PBE0-D3(BJ)//ωB97X-D3(BJ) gives e + Ta(OH)₃ → OH + Ta(OH)₂+ + 2e (dissociative ionization, gas phase) (remark: not checked against measurements; a ground state's spin is unsure) a thermochemical onset at 0 K of 12.03 eV.
B2GP-PLYP-D3(BJ)//ωB97X-D3(BJ) predicts that AsBr⁻ formation by electron attachment to gas-phase AsClBr with loss of a neutral chlorine atom (remark: not checked against measurements) has a thermochemical onset at 0 K of 1.76 eV.